Simulation summary

crystal & symmetry & method & remark & result \\
\hline
RbInBr3 & Imm2, no. 44 & r2SCAN & doubtful & hole conductivity effective mass (directional harmonic mean) 1.627 m0 \\
MgSnHg2S4 & I-42m, no. 121 & PET-OMAD-S (machine-learned potential) & - & cell volume per atom 26.3 Å³ per atom \\
LiRbKAs & F-43m & HSE12s & - & cell volume per atom 32.5 Å³ per atom \\
Ti2VSn & P4/mmm & PET-OMat-S (machine-learned potential) & - & compression modulus 115 GPa \\